Q: What does DFT-LDA give for CaMg₂Pb in P4/mmm, no. 123 (constrained to the SrMg₂Pb lattice)?
A: The density of states within about 0.2 eV of the Fermi energy is 0.504 states/eV per atom and the average electron speed at the Fermi level is 6.613 10⁵ m/s.

Q: What does r2SCAN meta-GGA give for Mo2Pt4NiSi5 in Pm (+1% uniaxial strain along [001])?
A: The V/N is 14.7 Å^3/atom.

Task: estimate the r2SCAN meta-GGA result for VWGe2Si2 in Amm2.
Answer: unit cell dimension a 4.571 Å, unit-cell edge length b 4.575 Å, c-axis lattice parameter 7.977 Å, ρ_calc 8.684 g cm⁻³ and mean NN distance 2.602 Å

Task: estimate the PBE+D3(BJ) result for In4SbAs3 in P-43m (remark: doubtful: it includes the strain energy of another functional's geometry).
Answer: formation enthalpy -0.10 eV/atom

Q: What does DFT (PBEsol) give for HfNbN₂ in Cm, no. 8?
A: The V/N is 10.9 Å^3/atom.

Task: estimate the DFT (PBEsol) result for a sheet of HfVO4.
Answer: mean NN distance 1.966 Å, height difference Δz between the highest and lowest atoms 1.940 Å, unit cell dimension a 3.088 Å, unit-cell edge length b 5.257 Å and mean distance between the oxygen site and the 3 closest atoms 2.011 Å

Task: estimate the GFN1-xTB (tight binding) result for In₅GaP₆ in P3m1, no. 156.
Answer: second-order elastic constant C44 24.28 GPa, Hill-averaged Poisson ratio 0.326, empirically estimated Vickers hardness 4.094 GPa, longitudinal wave speed c_L in a polycrystal 4.858 km s⁻¹, transverse elastic wave velocity in the polycrystal 2.467 km s⁻¹ and Θ_D (elastic) 278.7 K

Task: estimate the DFT (PBEsol) result for Zn₃TlPAs₂ in P6̄m2, no. 187.
Answer: computed band gap 0.00 eV

Q: What does GW (G0W0 from PBEsol) give for ScInN2 in P-4m2?
A: The computed band gap is 2.00 eV.

Q: What does PBE+D3(BJ) give for GaAlO₃ in R3c, no. 161?
A: The harmonic average of the effective mass of holes over crystal directions is 1.528 m_0.

Q: What does HSE06@PBE give for CdZn₅S₆ in P3m1, no. 156 (at p = 0.5 GPa)?
A: The computed lowest direct band-gap energy E_dir is 2.657 eV.

Q: What does DFT (PBE) give for NiAs-type TiTe in P63/mmc?
A: The formation enthalpy is -0.61 eV/atom.

Q: What does r2SCAN meta-GGA give for LuZnTlC₂ in P4̄m2, no. 115 (remark: doubtful)?
A: The density of states within about 0.2 eV of the Fermi energy is 0.246 states/eV per atom.

Q: What does DFT (PBE) give for ordered GaAs₀.₆Sb₀.₄ in R3m, no. 160 (at p = 6 GPa)?
A: The unit cell dimension a is 4.072 Å, the c-axis lattice parameter is 49.96 Å, the ρ_calc is 5.673 g cm⁻³, the mean NN distance is 2.454 Å, the shortest As–neighbor distance in the first coordination shell is 2.414 Å and the maximum first-shell As–neighbour separation r_max is 2.467 Å.

Task: estimate the MACE-MPA-0 (machine-learned potential) result for SiZr2SnO8 in Amm2.
Answer: formation enthalpy -2.68 eV/atom

Task: estimate the rigid-ion Morse (force field) result for Li₈TiO₆ in P6₃cm, no. 185.
Answer: V/N 9.8 Å^3/atom

Task: estimate the PET-OMat-S (machine-learned potential) result for InGaSeTe in Fmmm.
Answer: formation enthalpy -0.40 eV/atom

Task: estimate the GFN1-xTB (tight binding) result for SnGe₇Si₄ in P3m1, no. 156 (+1% biaxial strain parallel to (0001)).
Answer: strain-induced change in total energy 1.953 meV/atom and ⟨σ_∥⟩ (tension positive) 1.326 GPa

Task: estimate the DFT (PBEsol) result for a sheet of As2Te3 (+1.5% uniaxial strain along a shortest lattice vector, other dimensions held).
Answer: CBM depth below vacuum 4.28 eV

Task: estimate the r2SCAN+D3(BJ) result for ordered GaTe₀.₅Se₀.₅ in P3m1, no. 156 (remark: doubtful: it includes the strain energy of another functional's geometry).
Answer: formation enthalpy -0.52 eV/atom

Q: What does LDA+U give for AlVO₂Se₂ in P6̄m2, no. 187 (remark: doubtful)?
A: The density of states within about 0.2 eV of the Fermi energy is 0.255 states/eV per atom and the degree of spin polarisation around E_F is 8.54 %.

Task: estimate the PET-OMAD-S+D3(BJ) (machine-learned potential) result for In₂Al₄AsPSb₄ in P3m1, no. 156 (remark: without LO-TO splitting).
Answer: highest optical phonon frequency at Γ 419 cm-1

Q: What does PET-OMAD-S (machine-learned potential) give for Y7GaN8 in P-6m2?
A: The V/N is 16.2 Å^3/atom.

Q: What does DFT (PBE) give for WS₃ in Pm3̄m, no. 221 (at p = 4 GPa)?
A: The density of states within about 0.2 eV of the Fermi energy is 0.600 states/eV per atom and the average electron speed at the Fermi level is 5.628 10⁵ m/s.